DFT results

AlN, -0.5% biaxial strain in the (0001) plane / PBEsol / unit-cell parameter a: 3.098 Å / unit cell dimension c: 4.998 Å / D_calc: 3.276 g/cm3 / mean distance to the closest neighbouring atom: 1.886 Å / minimum first-shell distance around Al: 1.886 Å / longest Al bond length in the first coordination shell: 1.902 Å; vs observed: unstrained AlN (P63mc): a = 3.11, c = 4.982 Å (fully relaxed); unstrained AlN (hexagonal, P63mc): density = 3.26 g/cm³ (theoretical)